Computed values

Compound  System  Functional  MoCl5 center-of-mass kinetic energy along the surface normal at 58.47 fs [eV]  MoCl5 center-of-mass kinetic energy along the surface normal at 139.15 fs [eV]  MoCl5 center-of-mass kinetic energy along the surface normal at 253.81 fs [eV]  MoCl5 center-of-mass kinetic energy along the surface normal at 385.46 fs [eV]  MoCl5 center-of-mass kinetic energy along the surface normal at 529.84 fs [eV]  MoCl5 center-of-mass kinetic energy along the surface normal at 665.73 fs [eV]
Cl-dosed single-layer MoS2, 8.6 Cl per nm²  recoil ejection of MoCl5 from the surface, 1.40 nm² cell, 0 K, one simulation of a 1.24 eV kick along the outward normal to the whole MoCl5 unit, which is anchored by 1 Mo-S bond and whose Mo sits 1.66 Å below the top atom  r2SCAN molecular dynamics  0.82  0.35  0.24  0.17  0.18  0.19